According to r²SCAN+rVV10, Rb₃S₆Sr₂U [C2/m] has a Bader partial charge averaged over Rb sites of 0.80 e, a Bader partial charge averaged over Sr sites of 1.53 e, a Bader partial charge averaged over U sites of 2.21 e and a Bader partial charge averaged over S sites of -1.28 e.
At the r²SCAN level, tetragonal Pd<sub>2</sub>CuZn<sub>3</sub> [#123] shows a Bader partial charge averaged over Pd sites of -0.48 e, a Bader partial charge averaged over Cu sites of -0.17 e and a Bader partial charge averaged over Zn sites of 0.38 e.
At the r²SCAN level, La7Pd2Zn [P4/mbm] shows a Bader partial charge averaged over La sites of 0.73 e, a Bader partial charge averaged over Pd sites of -1.77 e and a Bader partial charge averaged over Zn sites of -1.56 e.
According to r²SCAN+rVV10, orthorhombic C<sub>14</sub>H<sub>12</sub>Ag<sub>2</sub>N<sub>8</sub>S<sub>2</sub> [#41] has a Bader partial charge averaged over Ag sites of 0.57 e, a Bader partial charge averaged over C sites of 0.49 e, a Bader partial charge averaged over N sites of -1.18 e, a Bader partial charge averaged over H sites of 0.09 e and a Bader partial charge averaged over S sites of 0.18 e.
According to r²SCAN+rVV10, orthorhombic RbLiLa<sub>2</sub>S<sub>4</sub> [#63] has a Bader partial charge averaged over Rb sites of 0.82 e, a Bader partial charge averaged over Li sites of 0.87 e, a Bader partial charge averaged over La sites of 1.91 e and a Bader partial charge averaged over S sites of -1.38 e.
At the r²SCAN+rVV10 level, monoclinic C<sub>11</sub>H<sub>11</sub>Br<sub>2</sub>N<sub>2</sub>Sb [#11] shows a Bader partial charge averaged over N sites of -1.36 e, a Bader partial charge averaged over H sites of 0.09 e, a Bader partial charge averaged over C sites of 0.14 e, a Bader partial charge averaged over Sb sites of 1.45 e and a Bader partial charge averaged over Br sites of -0.65 e.
According to r²SCAN, trigonal KNbMoO<sub>6</sub> [#143] has a Bader partial charge averaged over K sites of 0.90 e, a Bader partial charge averaged over Nb sites of 2.79 e, a Bader partial charge averaged over Mo sites of 2.83 e and a Bader partial charge averaged over O sites of -1.09 e.
According to r²SCAN, cubic Ho<sub>6</sub>Zn<sub>23</sub> [#225] has a Bader partial charge averaged over Ho sites of 1.36 e and a Bader partial charge averaged over Zn sites of -0.35 e.
According to r²SCAN+rVV10, tetragonal YbAtF [#129] has a Bader partial charge averaged over Yb sites of 1.58 e, a Bader partial charge averaged over At sites of -0.72 e and a Bader partial charge averaged over F sites of -0.87 e.
According to r²SCAN, Sc4InSiN2 [P-6m2] has a Bader partial charge averaged over Sc sites of 1.62 e, a Bader partial charge averaged over In sites of -1.15 e, a Bader partial charge averaged over Si sites of -1.32 e and a Bader partial charge averaged over N sites of -2.00 e.
According to r²SCAN+rVV10, monoclinic C<sub>15</sub>H<sub>12</sub>ClN<sub>3</sub>O<sub>5</sub> [#4] has a Bader partial charge averaged over C sites of 0.30 e, a Bader partial charge averaged over H sites of 0.17 e, a Bader partial charge averaged over O sites of -0.94 e, a Bader partial charge averaged over N sites of -0.50 e and a Bader partial charge averaged over Cl sites of -0.25 e.
According to r²SCAN, monoclinic Zr<sub>3</sub>CoNi [#12] has a Bader partial charge averaged over Zr sites of 1.10 e, a Bader partial charge averaged over Co sites of -1.73 e and a Bader partial charge averaged over Ni sites of -1.56 e.
At the r²SCAN+rVV10 level, monoclinic PSe<sub>2</sub> [#12] shows a Bader partial charge averaged over P sites of 0.42 e and a Bader partial charge averaged over Se sites of -0.21 e.
According to r²SCAN+rVV10, monoclinic C<sub>6</sub>H<sub>6</sub>S<sub>5</sub> [#14] has a Bader partial charge averaged over C sites of -0.24 e, a Bader partial charge averaged over H sites of 0.05 e and a Bader partial charge averaged over S sites of 0.22 e.
At the r²SCAN+rVV10 level, Bi2HgF12 [P-1] shows a Bader partial charge averaged over Bi sites of 3.00 e, a Bader partial charge averaged over Hg sites of 1.45 e and a Bader partial charge averaged over F sites of -0.62 e.
According to r²SCAN, Ta4NbRu3 [P4/mmm] has a Bader partial charge averaged over Ta sites of 0.95 e, a Bader partial charge averaged over Nb sites of 0.10 e and a Bader partial charge averaged over Ru sites of -1.30 e.
At the r²SCAN+rVV10 level, defect chalcopyrite cadmium aluminum selenide shows a Bader partial charge averaged over Cd sites of 0.81 e, a Bader partial charge averaged over Al sites of 2.22 e and a Bader partial charge averaged over Se sites of -1.32 e.
According to r²SCAN+rVV10, triclinic C<sub>10</sub>H<sub>14</sub>MgN<sub>4</sub>O<sub>8</sub> [#2] has a Bader partial charge averaged over Mg sites of 1.76 e, a Bader partial charge averaged over C sites of 0.57 e, a Bader partial charge averaged over O sites of -1.29 e, a Bader partial charge averaged over N sites of -0.74 e and a Bader partial charge averaged over H sites of 0.42 e.
According to r²SCAN, CaIrAs [P213] has a Bader partial charge averaged over Ca sites of 1.44 e, a Bader partial charge averaged over Ir sites of -1.08 e and a Bader partial charge averaged over As sites of -0.36 e.
According to r²SCAN+rVV10, K2AuBr7 [I4/mmm] has a Bader partial charge averaged over K sites of 0.92 e, a Bader partial charge averaged over Au sites of 0.49 e and a Bader partial charge averaged over Br sites of -0.33 e.
According to r²SCAN, orthorhombic CaBi<sub>2</sub>O<sub>4</sub> [#43] has a Bader partial charge averaged over Ca sites of 1.59 e, a Bader partial charge averaged over Bi sites of 1.81 e and a Bader partial charge averaged over O sites of -1.30 e.
At the r²SCAN level, tetragonal strontium trisulfide [#113] shows a Bader partial charge averaged over Sr sites of 1.56 e and a Bader partial charge averaged over S sites of -0.52 e.
At the r²SCAN level, tetragonal Mn<sub>3</sub>Pd<sub>4</sub>Ga [#139] shows a Bader partial charge averaged over Mn sites of 0.81 e, a Bader partial charge averaged over Pd sites of -0.71 e and a Bader partial charge averaged over Ga sites of 0.41 e.
According to r²SCAN, orthorhombic BaLaPd<sub>2</sub>In<sub>4</sub> [#38] has a Bader partial charge averaged over Ba sites of 1.16 e, a Bader partial charge averaged over La sites of 1.45 e, a Bader partial charge averaged over Pd sites of -1.05 e and a Bader partial charge averaged over In sites of -0.13 e.